With r²SCAN, we obtain for WFe2Ni (space group P4/mmm) a lattice parameter a of 3.600 Å and a lattice parameter c of 3.660 Å.

With PBEsol, we obtain for the (110) surface plane of AlSc$_5$Mg$_4$ (space group No. 123) (d$_{slab}$ = 7.4 Å) a N(E) within ~0.2 eV of E$_F$ of 1.290 states/eV per atom.

Calculations on Mn$_2$CrSrF$_8$ (space group No. 65) with r²SCAN (remark: not the ground state) yield a highest spin moment of any atom of 4.424 μB.

With HSE06, we obtain for the neutral point defect Sb$_\text{P}$ in Ga$_5$PSb$_4$ (space group No. 82) (40-atom host supercell) a calculated largest eigenvalue gap in the neighborhood of the Fermi level of 1.169 eV and a calculated HOMO-LUMO gap of 1.169 eV.

Calculations on the (100) surface plane of GaIn$_2$PSb$_2$ (space group No. 119) (d$_{slab}$ = 4.4 Å) with mBEEF yield an ionization energy of 5.01 eV.

Calculations on the neutral point defect Va$_\text{Ag}$ (site 3 of 3) in Ag$_5$Pt (space group No. 123) (24-atom host supercell) with r2SCAN+D3(BJ)-ATM yield a N(E) within ~0.4 eV of E$_F$ of 0.355 states/eV per atom.

Calculations on GaAlBe$_2$Si$_2$N$_6$ (space group No. 1) with r²SCAN yield a volume of 9.2 Å3/atom.

With r²SCAN, we obtain for the (0001) surface plane of Al$_4$NiRh$_2$ (space group No. 166) (d$_{slab}$ = 20.0 Å) a WF of 4.39 eV.

With LDA, we obtain for the neutral point defect N$_\text{i}$ in Ga$_2$CaSiN$_4$ (space group No. 121) (32-atom host supercell) a cell spin magnetic moment of 1 μB and a highest spin moment of any atom of 0.568 μB.

Calculations on the (001) surface of NiCr2S4 (space group C2/m) (5.1 Å film) with PBEsol yield an average nearest-neighbour interatomic distance of 2.124 Å, a separation of the film's two opposite outermost atomic planes of 4.365 Å and a minimum interatomic distance of 2.058 Å.

With PBEsol, we obtain for Bi$_2$S$_2$Se (space group No. 71) (remark: doubtful) an ε$_∞$ (isotropic average) of 17.61 and a directionally averaged long-wavelength refractive index of 4.197.

With HSE06, we obtain for the neutral point defect Ga$_\text{Sb}$ in Ga$_4$N$_2$PSb (space group No. 25) (32-atom cell, chemical potentials of the pure elements) (remark: doubtful: it includes the strain energy of another functional's geometry) a formation enthalpy of -1.17 eV.